HSE06 hybrid DFT predicts that an As_Nb center in ζ-Nb2O5 has a d_NN(As–O) at q = +2 of 1.66 Å and an off-center distance of the As dopant, charge state +2 of 0.83 Å.